orthorhombic TlHIBr in #46
functional: HISS
remark: doubtful: it includes the strain energy of another functional's geometry
mixing enthalpy with respect to I4/mcm TlHBr₂ and I4/mcm TlHI₂: -9.431 meV/atom